Within DFT-HSE06, a neutral Ni vacancy (site 2 of 3) in intermetallic YHf$_2$Ni$_9$ (space group C2/m, No. 12) (36-atom supercell) is found to have a near-Fermi-level density of states (DOS, window half-width ≈ 0.4 eV) of 0.548 states/eV per atom.
Within r2SCAN+SOC, Hg replacing Al (4-fold site) in barium aluminum germanide (Ba$_7$Al$_4$Ge$_9$) (space group Fmm2, No. 42) (site fraction 1/8) is found to have a near-Fermi-level density of states (DOS, window half-width ≈ 0.4 eV) of 0.304 states/eV per atom.
intermetallic MoCu$_5$ (space group R32, No. 155) was studied in v2-sregTM, where its near-Fermi-level density of states (DOS, window half-width ≈ 0.4 eV) equals 0.680 states/eV per atom, its spin polarization ratio near the Fermi energy equals 12.00 % and its maximum spin magnetic moment on a single atom equals 0.899 μB.
Within DFT-HSE06, a neutral Si interstitial in yttrium silver silicide (YAg$_2$Si$_2$) (space group I4/mmm, No. 139) (25-atom supercell) is found to have a near-Fermi-level density of states (DOS, window half-width ≈ 0.4 eV) of 0.191 states/eV per atom.
Neutral H in an interstitial position in intermetallic TaAu$_4$ (space group C2/m, No. 12) (30-atom supercell) was studied in DFT-r2SCAN, where its near-Fermi-level density of states (DOS, window half-width ≈ 0.4 eV) equals 0.548 states/eV per atom.
A neutral Pt-on-Nb antisite (site 2 of 6) in intermetallic Nb$_{14}$PtSn (space group Cmmm, No. 65) (32-atom supercell) was studied in DFT-PBEsol, where its near-Fermi-level density of states (DOS, window half-width ≈ 0.4 eV) equals 0.900 states/eV per atom.
A neutral C interstitial in Sc4Ni5Zn (space group P4/mmm) (40-atom cell) was studied in HSE12s (remark: doubtful: the cells may differ in a second way, such as a distortion that only some of them made, so their differences needn't come from the stated change), where its near-Fermi-level density of states (DOS, window half-width ≈ 0.4 eV) equals 0.396 states/eV per atom.
D022 tantalum trialuminide was studied in optB88-vdW, where its near-Fermi-level density of states (DOS, window half-width ≈ 0.4 eV) equals 0.184 states/eV per atom.
Within DFT-PBEsol, intermetallic Fe$_2$Co$_2$Pd$_3$Ni (space group P2/m, No. 10) is found to have a near-Fermi-level density of states (DOS, window half-width ≈ 0.4 eV) of 0.932 states/eV per atom, a spin polarization ratio near the Fermi energy of -66.30 % and a maximum spin magnetic moment on a single atom of 2.918 μB.
Co substituting for Pt (next to 3 Hf, 1 In and 8 Pt) in HfPt4In (space group P21/m) (1 in 16) was studied in DFT-r2SCAN, where its near-Fermi-level density of states (DOS, window half-width ≈ 0.4 eV) equals 0.337 states/eV per atom, its spin polarization ratio near the Fermi energy equals -17.50 %, its net spin magnetisation per cell equals 1.808 μB and its maximum spin magnetic moment on a single atom equals 1.826 μB.
Within optB88-vdW, hafnium zirconium molybdenum nitride (HfZr$_2$MoN$_4$) (space group P3m1, No. 156) is found to have a near-Fermi-level density of states (DOS, window half-width ≈ 0.4 eV) of 0.522 states/eV per atom.
Within DFT-HSE06, a neutral In vacancy (site 2 of 3) in Au4In7Bi (space group P-43m) (24-atom cell) is found to have a near-Fermi-level density of states (DOS, window half-width ≈ 0.4 eV) of 0.312 states/eV per atom.
Within DFT-r2SCAN, In replacing Ge (9-fold site) in scandium nickel germanide (ScNi$_6$Ge$_4$) (space group P-6m2, No. 187) (site fraction 1/12) (remark: doubtful: the average over energy may be far from the value at the Fermi level itself, and can even change the other way) is found to have a near-Fermi-level density of states (DOS, window half-width ≈ 0.4 eV) of 0.488 states/eV per atom.
A neutral Hf-on-Cu antisite in intermetallic HfCu$_4$Zn (space group F-43m, No. 216) (24-atom supercell) was studied in r2SCAN+SOC, where its near-Fermi-level density of states (DOS, window half-width ≈ 0.4 eV) equals 0.415 states/eV per atom.
Within r2SCAN+SOC, a neutral Ga-on-Y antisite in intermetallic Y$_2$Cu$_2$Ga (space group C2/m, No. 12) (35-atom supercell) is found to have a near-Fermi-level density of states (DOS, window half-width ≈ 0.4 eV) of 0.630 states/eV per atom.
tantalum titanium carbide (Ta$_2$TiC$_3$) (space group Pmmm, No. 47) was studied in DFT-HSE06, where its near-Fermi-level density of states (DOS, window half-width ≈ 0.4 eV) equals 0.260 states/eV per atom.